The reaction BH3(g) → BH2* + H* (dissociative adsorption) at the two atoms of one dimer (bare Si and bare Si) on otherwise chlorine-terminated Si(001) 2x1 surface (2.36 nm² surface cell) was studied in HSE06-D3(BJ)//r2SCAN+rVV10 (remark: r2SCAN+rVV10 missed its lab check on barriers; a higher saddle may lie on the way; the saddle covers only a later part of the step; the saddle covers only part of the step), where its reverse barrier equals 0.05 eV.
Within r²SCAN, V_O near the GeO2/Ge(001) interface (2.1 Å into the amorphous GeO2 from interface 1, total charge 0, reaction: Ge-Ge + HF → Ge-F + H-Ge) (remark: one path at one site in one model; not checked against measurements) is found to have a reverse barrier of 1.59 eV.
Within r²SCAN, a vacant oxygen site near the boundary between the Al2O3 overlayer and indium-terminated InP(001) (0.1 Å into the amorphous Al2O3 from interface 1, the upper cation-terminated (001) face of InP against Al2O3, total charge 0, reaction: the O vacancy + H2 → 2 H on its cations) (remark: one path at one site in one model; the products have a lower arrangement; not checked against measurements) is found to have a reverse barrier of 1.03 eV and a reaction energy (final less initial state) of -0.12 eV.
The reaction SbH3(g) → SbH2* + H* (dissociative adsorption; SbH2 goes to the Sn atom and H to the Ge atom) at the two atoms of one dimer (bare Ge and bare Sn) on otherwise hydrogen-terminated Ge(001) 2x1 surface (2.56 nm² surface cell) was studied in HSE06-D3(BJ)//r2SCAN+rVV10 with a ωB97M-V cluster correction (remark: r2SCAN+rVV10 missed its lab check on barriers; one fragment hasn't reached its own site; other bonds change too), where its reverse barrier equals 1.49 eV.
The etch step (*N)(*O)2Si(NH2) + HF(g) + NH3(g) → (*N)(*O)SiF(NH2) + *OH + NH3(g) (HF breaking the Si-O back bond, with NH3 as the proton's relay) on amorphous Si2N2O surface with 1.7 NH2/nm², 3.4 OH/nm² and 3.4 NH/nm² (Si center, neighbors before reaction O (1.63 Å), O (1.64 Å), N (1.71 Å) and N (1.72 Å), scission of the 1.63 Å bond, 1.18 nm² cell) was studied in r2SCAN+rVV10 (remark: this method missed its lab check on barriers; a higher saddle may lie on the way; its edge-sharing tetrahedra may be unusually reactive; one patch of a glass that a learned potential made; one site of one small amorphous model; the saddle covers only a later part of the step; the saddle covers only part of the step; the surface is metastable, as it has a lower form), where its reverse barrier (from the adsorbed products) equals 0.60 eV.
Within r2SCAN+rVV10, a Si dangling bond (backed by two Si and one O) near the interface of SiO2 on Si(001) (1.2 Å into the Si from interface 1, total charge 0, reaction: Si-H + HCl → Si-Cl + H2) (remark: one path at one site in one model; not checked against measurements) is found to have a reverse barrier of 2.24 eV.
Within r2SCAN+rVV10, the etch step (*Si)Si(OH)3 + H2O(g) → *SiH + Si(OH)4(g) (H2O breaking the last Si-Si back bond; once the site has reacted with 2 H2O) on (2×1)-reconstructed Si0.5Ge0.5(100) surface with each dimer atom terminated by one hydrogen atom (starting coordination of the Si site: 3 O at 1.63, 1.64, 1.64 Å + 1 Si at 2.35 Å, scissile bond 2.35 Å, A_cell = 1.22 nm²) (remark: this method missed its lab check on barriers; may include the relief of strain in an etched pit; one random arrangement of the alloy) is found to have a reverse barrier (from the adsorbed products) of 2.38 eV.
Within rev-vdW-DF2//r2SCAN+rVV10, the reaction O-SiMe2(NMe2)* + H2O → O-SiMe2(OH)* + HNMe2 (co-reactant's ligand exchange; following O-H* + SiMe2(NMe2)2 → O-SiMe2(NMe2)* + HNMe2; the grafted Si is bonded to one O of the surface) on amorphous SiO2 with a surface OH concentration of 4.1 per nm² (1.45 nm² surface cell) (remark: r2SCAN+rVV10 missed its lab check on barriers; a higher saddle may lie on the way; one patch of a glass that a learned potential made; the saddle covers only a later part of the step; the saddle covers only part of the step) is found to have a reverse barrier (from the adsorbed products) of 0.89 eV.